When Nd$_{2}$PmRb$_{3}$S$_{6}$ [C2/m, monoclinic] is calculated with r2SCAN+rVV10, the Bader volume averaged over Rb sites is 27.8 Å³, the Bader volume averaged over Nd sites is 19.3 Å³, the Bader volume averaged over Pm sites is 18.7 Å³ and the Bader volume averaged over S sites is 34.3 Å³.
When Cu$_{5}$S$_{7}$Si$_{2}$ [Cc, monoclinic] is calculated with r²SCAN, the Bader volume averaged over Cu sites is 13.3 Å³, the Bader volume averaged over Si sites is 6.3 Å³ and the Bader volume averaged over S sites is 23.6 Å³.
When Co$_{5}$Pt$_{4}$ [I4/mmm, tetragonal] is calculated with r²SCAN, the Bader volume averaged over Co sites is 10.1 Å³ and the Bader volume averaged over Pt sites is 16.7 Å³.
We ran r²SCAN on Ag$_{4}$Ho$_{3}$Sn$_{4}$ [Immm, orthorhombic] and found that its Bader volume averaged over Ho sites is 18.5 Å³, its Bader volume averaged over Ag sites is 21.4 Å³ and its Bader volume averaged over Sn sites is 27.7 Å³.
When AgInLaSc [F$\bar{4}$3m, cubic] is calculated with r²SCAN, the Bader volume averaged over La sites is 23.6 Å³, the Bader volume averaged over Sc sites is 14.8 Å³, the Bader volume averaged over Ag sites is 29.4 Å³ and the Bader volume averaged over In sites is 35.2 Å³.
When In$_{7}$MgSr$_{2}$ [P$\bar{4}$m2, tetragonal] is calculated with r²SCAN, the Bader volume averaged over Sr sites is 22.6 Å³, the Bader volume averaged over Mg sites is 9.3 Å³ and the Bader volume averaged over In sites is 32.9 Å³.
When Au4InGe [C2/m] is calculated with r²SCAN, the Bader volume averaged over Au sites is 21.5 Å³, the Bader volume averaged over In sites is 19.4 Å³ and the Bader volume averaged over Ge sites is 15.2 Å³.
We ran r²SCAN on LiMgPb2 [P4/mmm] and found that its Bader volume averaged over Li sites is 4.2 Å³, its Bader volume averaged over Mg sites is 8.3 Å³ and its Bader volume averaged over Pb sites is 41.9 Å³.
When CuInS$_{2}$SeZr [Cmcm, orthorhombic] is calculated with r²SCAN, the Bader volume averaged over Cu sites is 12.7 Å³, the Bader volume averaged over In sites is 26.9 Å³, the Bader volume averaged over Zr sites is 12.8 Å³, the Bader volume averaged over Se sites is 26.9 Å³ and the Bader volume averaged over S sites is 27.3 Å³.
We ran r²SCAN on As$_{4}$Mn$_{2}$Ti [C2/m, monoclinic] and found that its Bader volume averaged over Ti sites is 10.2 Å³, its Bader volume averaged over Mn sites is 11.2 Å³ and its Bader volume averaged over As sites is 24.3 Å³.
We ran r²SCAN on La$_{4}$NiRu$_{2}$ [Fdd2, orthorhombic] and found that its Bader volume averaged over La sites is 24.0 Å³, its Bader volume averaged over Ni sites is 24.9 Å³ and its Bader volume averaged over Ru sites is 28.9 Å³.
When MnNbPdSe$_{4}$ [Cm, monoclinic] is calculated with r²SCAN, the Bader volume averaged over Mn sites is 11.9 Å³, the Bader volume averaged over Pd sites is 16.8 Å³, the Bader volume averaged over Nb sites is 13.6 Å³ and the Bader volume averaged over Se sites is 26.1 Å³.
When AcCmN$_{2}$ [R$\bar{3}$m, rhombohedral] is calculated with r²SCAN, the Bader volume averaged over Ac sites is 22.3 Å³, the ⟨V$_{Bader}$⟩(Cm) is 18.7 Å³ and the Bader volume averaged over N sites is 16.4 Å³.
When Ba$_{3}$FeS$_{6}$U [R$\bar{3}$c, rhombohedral] is calculated with r2SCAN+rVV10, the Bader volume averaged over Ba sites is 25.9 Å³, the Bader volume averaged over Fe sites is 10.9 Å³, the Bader volume averaged over U sites is 21.0 Å³ and the Bader volume averaged over S sites is 28.5 Å³.
When Bi2MgZrO6 [R3] is calculated with r²SCAN, the Bader volume averaged over Bi sites is 18.8 Å³, the Bader volume averaged over Mg sites is 4.8 Å³, the Bader volume averaged over Zr sites is 10.2 Å³ and the Bader volume averaged over O sites is 14.1 Å³.
We ran r²SCAN on GaMg$_{2}$Rh$_{4}$Ti [P4/mmm, tetragonal] and found that its Bader volume averaged over Mg sites is 4.9 Å³, its Bader volume averaged over Ti sites is 9.3 Å³, its Bader volume averaged over Rh sites is 20.5 Å³ and its Bader volume averaged over Ga sites is 12.5 Å³.
We ran r²SCAN on MgHfZnSn [Pmmm] and found that its Bader volume averaged over Mg sites is 6.2 Å³, its Bader volume averaged over Hf sites is 19.5 Å³, its Bader volume averaged over Zn sites is 21.3 Å³ and its Bader volume averaged over Sn sites is 29.9 Å³.
When Ce$_{3}$PaRb$_{4}$S$_{8}$ [R$\bar{3}$m, rhombohedral] is calculated with r2SCAN+rVV10, the Bader volume averaged over Rb sites is 28.0 Å³, the Bader volume averaged over Ce sites is 21.1 Å³, the Bader volume averaged over Pa sites is 21.5 Å³ and the Bader volume averaged over S sites is 33.8 Å³.
We ran r²SCAN on Rb2Mg2HF5 [P4/mmm] and found that its Bader volume averaged over Rb sites is 21.3 Å³, its Bader volume averaged over Mg sites is 4.9 Å³, its Bader volume averaged over H sites is 12.1 Å³ and its Bader volume averaged over F sites is 14.0 Å³.
When NOSi$_{2}$Sr$_{6}$ [Fm$\bar{3}$m, cubic] is calculated with r2SCAN+rVV10, the Bader volume averaged over Sr sites is 20.2 Å³, the Bader volume averaged over Si sites is 51.4 Å³, the Bader volume averaged over O sites is 16.4 Å³ and the Bader volume averaged over N sites is 19.0 Å³.
We ran r²SCAN on Al$_{2}$Au$_{3}$Sr [Cmcm, orthorhombic] and found that its Bader volume averaged over Sr sites is 20.2 Å³, its Bader volume averaged over Au sites is 30.2 Å³ and its Bader volume averaged over Al sites is 7.5 Å³.
We ran r²SCAN on CaRhSn [P4/nmm] and found that its Bader volume averaged over Ca sites is 15.1 Å³, its Bader volume averaged over Rh sites is 21.7 Å³ and its Bader volume averaged over Sn sites is 32.9 Å³.
When Ca$_{11}$Mn$_{2}$N$_{10}$ [Cm, monoclinic] is calculated with r²SCAN, the Bader volume averaged over Ca sites is 14.1 Å³, the Bader volume averaged over Mn sites is 17.2 Å³ and the Bader volume averaged over N sites is 21.5 Å³.
When Ge$_{2}$Rh$_{3}$Zr [P6$_{3}$/mmc, hexagonal] is calculated with r²SCAN, the Bader volume averaged over Zr sites is 13.1 Å³, the Bader volume averaged over Rh sites is 16.9 Å³ and the Bader volume averaged over Ge sites is 14.0 Å³.
When Co$_{2}$RhZr$_{8}$ [C2/m, monoclinic] is calculated with r²SCAN, the Bader volume averaged over Zr sites is 18.0 Å³, the Bader volume averaged over Co sites is 22.2 Å³ and the Bader volume averaged over Rh sites is 29.1 Å³.
We ran r2SCAN+U on F$_{7}$MnNa$_{3}$ [Cm, monoclinic] and found that its Bader volume averaged over Na sites is 8.7 Å³, its Bader volume averaged over Mn sites is 6.2 Å³ and its Bader volume averaged over F sites is 15.6 Å³.
We ran r2SCAN+rVV10 on BrGaPo [Pnnm, orthorhombic] and found that its Bader volume averaged over Ga sites is 18.5 Å³, its Bader volume averaged over Po sites is 40.1 Å³ and its Bader volume averaged over Br sites is 37.3 Å³.
We ran r²SCAN on Au$_{4}$Pd$_{4}$Pt [I4/mmm, tetragonal] and found that its Bader volume averaged over Pd sites is 14.9 Å³, its Bader volume averaged over Pt sites is 17.0 Å³ and its Bader volume averaged over Au sites is 17.0 Å³.
We ran r²SCAN on BaMg$_{9}$Pt$_{2}$ [I4$_{1}$/amd, tetragonal] and found that its Bader volume averaged over Ba sites is 31.0 Å³, its Bader volume averaged over Mg sites is 13.0 Å³ and its Bader volume averaged over Pt sites is 60.2 Å³.
When HfMn3Pt12 [P4/mmm] is calculated with r²SCAN, the Bader volume averaged over Hf sites is 11.1 Å³, the Bader volume averaged over Mn sites is 9.7 Å³ and the Bader volume averaged over Pt sites is 17.0 Å³.
We ran r²SCAN on Al$_{2}$RhTi$_{6}$ [P$\bar{6}$2m, hexagonal] and found that its Bader volume averaged over Ti sites is 13.3 Å³, its Bader volume averaged over Rh sites is 24.4 Å³ and its Bader volume averaged over Al sites is 23.0 Å³.
When La3Zn2Si2 [C2/m] is calculated with r²SCAN, the Bader volume averaged over La sites is 24.4 Å³, the Bader volume averaged over Zn sites is 21.6 Å³ and the Bader volume averaged over Si sites is 26.7 Å³.